{"formula": "ordered Cd0.375Hg0.25Zn0.375S", "sg": "P3m1", "case": "under 1.5 GPa", "xc": "Stillinger-Weber (force field)", "lowest zone-centre optic mode frequency (negative when imaginary) [cm-1]": 28.08}
{"formula": "wurtzite MgSe", "sg": "P6_3mc", "xc": "BLYP", "lowest zone-centre optic mode frequency (negative when imaginary) [cm-1]": 74.42}